DFT results

P on Si's site near the interface of SiO2 on the polar faces of 4H-SiC (0.8 Å into the 4H-SiC from interface 1, the Si face, (0001), of 4H-SiC against SiO2) was studied in HISS (remark: one site in one model; shallow levels aren't counted), where its stable charge state at the VBM of 4H-SiC equals 1 e and its thermodynamically stable charge state with the Fermi level at the 4H-SiC CBM equals -1 e.
a near-interface Si_C defect in Al2O3/4H-SiC(0001) (0.5 Å into the 4H-SiC from interface 2, the C face, (000-1), of 4H-SiC against Al2O3, at a site bonded to 1 O + 3 Si) was studied in r2SCAN (remark: one site in one model; shallow levels aren't counted; involves a charge that breaks a bond of the interface's own), where its stable charge state at the VBM of 4H-SiC equals 1 e and its thermodynamically stable charge state with the Fermi level at the 4H-SiC CBM equals -2 e.